Within r2SCAN, with a core hole, Ni4Sb3Te2 (P6_3/mmc) (element: Ni) is found to have an average Ni 2p3/2 binding energy (core-hole method) of 852.75 eV and a largest Ni 2p3/2 core-level shift between any two sites of 0.12 eV.